Simulation summary

Calculations on an O atom (bonded to 3 Ga; 2.84 Å from the defect) at interstitial H (charge -1; as H on metal; nearest metals Ga at 1.6 Å, Zn at 1.7 Å, In at 3.3 Å, Ga at 3.4 Å and In at 3.4 Å) in low-density amorphous InGaZnO4 (5.24 g/cm³) with r²SCAN (remark: such values missed their lab check; a learned potential made the glass; usually not the lowest form at this charge) yield a nuclear quadrupole coupling constant C_Q of ¹⁷O of 5.35 MHz and a quadrupole asymmetry parameter η of 0.04.
Calculations on an O atom (bonded to 2 In, 1 Ga and 1 Zn; 2.65 Å from the defect) at interstitial H (charge -1; as H on metal; nearest metals Zn at 1.5 Å, In at 2.0 Å, In at 3.3 Å, Zn at 3.6 Å and In at 3.7 Å) in amorphous mixed oxide of indium, gallium and zinc in the atomic proportions 1:1:2 with HSE06 on r2SCAN geometries (remark: such values missed their lab check; a learned potential made the glass; usually not the lowest form at this charge; includes a lasting rearrangement of the glass) yield a nuclear quadrupole coupling constant C_Q of ¹⁷O of 3.57 MHz.
Calculations on an O atom (bonded to 1 In, 1 Ga and 1 Zn; 3.38 Å from the defect) at an O vacancy holding one H (charge +1; as H on metal; the missing O was bonded to 3 In and 1 Zn; nearest metals Zn at 1.9 Å, In at 2.1 Å, In at 2.5 Å, In at 2.6 Å and Zn at 3.5 Å) in amorphous mixed oxide of indium, gallium and zinc in the atomic proportions 2:1:1 with r²SCAN (remark: such values missed their lab check; a learned potential made the glass) yield a nuclear quadrupole coupling constant C_Q of ¹⁷O of 5.49 MHz and a quadrupole asymmetry parameter η of 0.18.
With r2SCAN with semicore states, we obtain for an O atom (bonded to 1 In, 1 Ga and 1 Zn at 1.83 to 2.09 Å) (the higher in coupling of 2 such) in amorphous mixed oxide of indium, gallium and zinc in the atomic proportions 1:3:6 (no defects, quench #4) (remark: such values missed their lab check; a learned potential made the glass) a nuclear quadrupole coupling constant C_Q of ¹⁷O of 5.37 MHz.